Mg2InGa3O8 in R-3m, biaxially strained by -1.6% in the (0001) plane | DFT-PBEsol | energy relative to the unstrained cell: 6.252 meV/atom | mean in-plane stress, positive in tension: -5.482 GPa
RuGe in Pm-3m, +2.4% uniaxial strain along [001] | PET-OMat-S (machine-learned potential) | energy relative to the unstrained cell: 7.679 meV/atom | uniaxial stress, positive in tension: 7.134 GPa
Sc2InAlO6 in R3, biaxially strained by -1% in the (0001) plane | DFT-PBEsol | energy relative to the unstrained cell: 2.975 meV/atom | mean in-plane stress, positive in tension: -4.105 GPa
SrLuCuS3 in Cmcm, (001) plane strained biaxially by +3%, remaining dimensions unchanged | DFT (r2SCAN) | energy relative to the unstrained cell: 16.56 meV/atom | mean in-plane stress, positive in tension: 4.171 GPa
Ba2SrTi3O9 in Cmmm, +2.4% strain along [100], no Poisson relaxation | rigid-ion Morse (force field) | energy relative to the unstrained cell: 6.635 meV/atom | uniaxial stress, positive in tension: 6.860 GPa
SnGeO2 in P4/nmm, -0.75% biaxial strain in the (001) plane | rVV10 | energy relative to the unstrained cell: 1.182 meV/atom | mean in-plane stress, positive in tension: -1.434 GPa
NaFeN in P63mc, biaxially strained by -0.5% in the (10-10) plane | DFT-PBE | energy relative to the unstrained cell: 0.365 meV/atom | mean in-plane stress, positive in tension: -0.814 GPa
MgCd2S2Se in P3m1, -1.6% biaxial strain in the (11-20) plane | MACE-MPA-0 (machine-learned potential) | energy relative to the unstrained cell: 3.028 meV/atom | mean in-plane stress, positive in tension: -1.138 GPa